Simulation summary

Q: What does a search for surface states (r2SCAN) give for MgZn2S3 (#36) (face: (1 0 0), atoms: as cut)?
A: The calculated combined extension of occupied and unoccupied surface states into the gap is 0.64 eV, the calculated energy by which filled surface states extend into the bandgap is 0.02 eV and the calculated extent of unoccupied surface states into the band gap is 0.62 eV.

Q: What does a search for surface states (r2SCAN) give for pyrochlore Cd2Sb2O7 (remark: a learned potential puts a cut that couldn't be used 0.14 J/m² lower)?
A: The calculated combined extension of occupied and unoccupied surface states into the gap is 1.32 eV.